Simulation summary

formula  symmetry  case  theory  result
Cr2TiNbHf2N6  C2  -  BEEF-vdW  density of states within about 0.4 eV of the Fermi level 0.424 states/eV per atom; spin polarisation near the Fermi level 3.10 %; largest spin moment on one atom 2.473 μB
WTiSe3Te  P3m1  -4.5% (0001) biaxial strain, out-of-plane dimension fixed  optB88-vdW  density of states within about 0.4 eV of the Fermi level 0.448 states/eV per atom
HfTi2V6Mn3  Immm  (001) biaxial strain, ε = -2.4%  r2SCAN+rVV10+SOC  density of states within about 0.4 eV of the Fermi level 0.970 states/eV per atom
Hf2ZrTi3N6  C2/m  at 9 GPa  HSEsol+SOC  density of states within about 0.4 eV of the Fermi level 0.295 states/eV per atom